First-principles data

HSE06+D3 gives Hg3Se2F2 (I213) a theoretical minimum direct band gap of 2.82 eV, a mass density of 9.18 g/cc and a ΔE vs. competing phases of -39 meV per atom.

r2SCAN gives PbMgB2O5 (P-1) a mean atomic volume of 11.5 Å³/atom.

r2SCAN predicts that SnPtRhMn (I-4m2) has a mass density of 12.45 g/cc, a ΔE vs. competing phases of 70 meV per atom, a cohesive energy Ec of 4.97 eV/atom and a DOS at the Fermi level of 0.29 per eV per atom.

r2SCAN gives Ni2CoO5B (P2/m) a largest atomic magnetic moment of 1.62 Bohr magnetons, a saturation magnetization of 0.00 T and an energetic preference for ferromagnetism over the lowest-lying alternative ordering of -9 meV per magnetic atom.

BEEF-vdW gives L12 Pb3La a magnetization M of 0.00 μB per atom.

r2SCAN gives TiCr3Te6 (P-31c) a theoretical bandgap energy of 0.00 eV.

r2SCAN gives NpNaGeO6 (P312) a mass density of 5.97 g/cc and a cohesive energy Ec of 5.06 eV/atom.

r²SCAN+rVV10 predicts that ReBaO3Cl3 (P2_1) has a ΔE vs. competing phases of 32 meV per atom and a cohesive energy Ec of 4.87 eV/atom.